{"compound": "Zn at the Σ9 symmetric tilt boundary with GB plane (114) and tilt axis [1-10] in bcc Mo", "system": "one solute per 0.84 nm² of boundary area", "method": "DFT-r2SCAN", "remark": "not checked against measurements", "free-surface segregation energy from a substitutional site in bulk Mo (negative if bound) (solute left where the cleavage finds it) [eV]": -1.67}
{"compound": "Al at the coincidence boundary between Mo (001) and TiN (001)", "system": "one impurity atom per 0.79 nm², near-coincidence match of 8:9 surface cells, in-plane rotation 45°, misfit accommodated by straining TiN -0.7% and -0.7%", "method": "DFT-r2SCAN", "remark": "not checked against measurements; an idealized interface, with no sites tried inside the TiN", "free-surface segregation energy from a substitutional site in bulk Mo (negative if bound) (solute on the TiN fracture surface) [eV]": 1.65}